Simulation summary

According to r2SCAN, SrLa2TaS6Cl in P21 has a V/N of 25.8 A^3/atom. According to HSE06+D3, LuBiO4 in P21/c has a computed band-gap energy of 2.44 eV. According to r²SCAN+rVV10, KLaGeO4 in Pnma has a V/N of 16.8 A^3/atom. According to r2SCAN, ZnHfSiO4F2 in Pna21 has a ΔHf of -3.11 eV atom⁻¹.